Simulation summary

We ran PET-OMat-S (machine-learned potential) on NaMg3CdP3 (Pmm2) and found that its heat of formation is -0.45 eV per atom.
We ran MACE-MPA-0 (machine-learned potential) on Nb10Cr (C2/m) and found that its heat of formation is 0.02 eV per atom.
When Cu2CdGeTe4 (P1) is calculated with r²SCAN, the heat of formation is -0.17 eV per atom.
When Mo3Co2Ni (P-6m2) is calculated with GGA-PBEsol, the heat of formation is 0.17 eV per atom.
We ran MACE-MPA-0 (machine-learned potential) on SbTiO3 (R3m) and found that its heat of formation is -2.14 eV per atom.
We ran GGA-PBEsol on Ca2LuCo7P3 (I-4m2) and found that its heat of formation is -0.48 eV per atom.
We ran vdW-DF-C09 on Na2YSbTe4 (P2/m) (remark: doubtful: it includes the strain energy of another functional's geometry) and found that its heat of formation is -0.93 eV per atom.
When LiMnPO5 (P-1) is calculated with GGA-PBEsol, the heat of formation is -2.14 eV per atom.
We ran r²SCAN on CoPt3Al12 (P4/mmm) (remark: doubtful: it includes the strain energy of another functional's geometry) and found that its heat of formation is -0.43 eV per atom.
When SnPtO4 (Cmmm) is calculated with r²SCAN+D3(BJ), the heat of formation is -1.25 eV per atom.
When MnPtAl (P63/mmc) is calculated with DFT-LDA (remark: doubtful: it includes the strain energy of another functional's geometry), the heat of formation is -0.42 eV per atom.
When ZrNb3CrN5 (Imm2) is calculated with PET-OMat-S (machine-learned potential), the heat of formation is -1.00 eV per atom.
When Fe7Cu (Fm-3m) is calculated with rVV10 (remark: doubtful: it includes the strain energy of another functional's geometry), the heat of formation is 0.15 eV per atom.
We ran PBEsol+D3(BJ) on SrCd2F6 (C2/m) (remark: doubtful: it includes the strain energy of another functional's geometry) and found that its heat of formation is -2.68 eV per atom.
When BeSiP2 (Amm2) is calculated with GGA-PBEsol, the heat of formation is -0.30 eV per atom.
We ran DFT-LDA on MnCr3Te4 (P-42m) and found that its heat of formation is 0.34 eV per atom.
When BaAu3Ga (I4mm) is calculated with PBEsol+D3(BJ) (remark: doubtful: it includes the strain energy of another functional's geometry), the heat of formation is -0.51 eV per atom.
When Nb3C4 (Immm) is calculated with RPA@r²SCAN, the heat of formation is 0.24 eV per atom.
We ran GGA-PBEsol on ZrCdAl2 (P4/mmm) and found that its heat of formation is -0.40 eV per atom.
When SrAg2Pb2 (P4/nmm) is calculated with DFT-LDA, the heat of formation is -0.26 eV per atom.
When CsPH (P1) is calculated with BEEF-vdW, the heat of formation is -0.36 eV per atom.
We ran GGA-PBEsol on HgBe4Se2Te3 (R3m) and found that its heat of formation is -0.34 eV per atom.
We ran r²SCAN on CdSc2CSn (P4/mmm) and found that its heat of formation is -0.45 eV per atom.
We ran r²SCAN on Fe5Zn2Si (Cmmm) (remark: not the ground state; doubtful: it includes the strain energy of another functional's geometry) and found that its heat of formation is -0.03 eV per atom.